Simulation summary

compound, case, theory, remark, lower limit of log10 of the uptake-rate ratio W(110)/Si3N4 at 150 °C, lower limit of log10 of the uptake-rate ratio W(110)/Si3N4 at 250 °C, lower limit of log10 of the uptake-rate ratio W(110)/Si3N4 at 350 °C, upper limit of log10(R_W(110)/R_Si3N4) for uptake at 150 °C, upper limit of log10(R_W(110)/R_Si3N4) for uptake at 250 °C, upper limit of log10(R_W(110)/R_Si3N4) for uptake at 350 °C
pristine W(110) compared with an amorphous Si3N4 surface carrying 4.3 NH2 and 4.3 NH groups per nm², "initial uptake of trichloro(cyclopentadienyl)hafnium after the inhibitor acetic acid (100 Pa; a layer with a one-molecule gap in each cell wherever it stays), precursor at 10 Pa", transition-state theory on r2SCAN+rVV10 (no better than guessing on published processes), "this method missed its lab check on sticking probabilities; first steps on ideal surfaces, not a film's selectivity; one patch of a glass that a learned potential made; the limits are for a further step that takes 1 s or no time; the slab has a lower form; this approach missed its lab check on selectivity; uptake on Si3N4 may be too low; uptake on W(110) is rough", -34.4, -21.4, -19.8, -17.1, -13.6, -11.2